{"compound": "Zn2SeTe", "space_group": "P-4m2", "system": "-2.4% biaxial strain in the (001) plane", "method": "GGA-PBEsol", "bulk modulus [GPa]": 63}